Simulation summary

1. the reaction Mo(PF2)2(PF3)3* → Mo(PF2)(PF3)3* + PF2* on Mo(110): r2SCAN+rVV10//rev-vdW-DF2 (remark: the same calculation in rev-vdW-DF2 missed its lab check; a bond is so stretched that an adsorbate may be little more than its pieces; the path may not begin at the reactant's pose) activation barrier relative to the adsorbed reactant 0.40 eV
2. the reaction CO* → C* + O* on Ru(10-15) precovered with 14.8 O per nm², 1.35 nm² cell: optB88-vdW//rev-vdW-DF2 (remark: the same calculation in rev-vdW-DF2 missed its lab check on clean surfaces' barriers; the barrier may be too high, as the path starts above the reactants' lowest state; the surface itself rearranges; the layer rearranges into a higher form than its reference, and a lower one may exist; the search may have missed a lower arrangement of the layer) activation barrier relative to the adsorbed reactant 3.18 eV, ETS − E(gas-phase reactant) 1.97 eV, change in apparent activation energy relative to the clean surface, both measured from the gas phase 3.10 eV
3. reaction Rh(Me-amd)* → Rh(CH3NC(CH3)NCH2)* + H* on Rh(111), Me-amd: N,N'-dimethylacetamidinate: r2SCAN+rVV10//rev-vdW-DF2 (remark: the same calculation in rev-vdW-DF2 missed its lab check; the slab's lower magnetic state isn't used) activation barrier relative to the adsorbed reactant 0.47 eV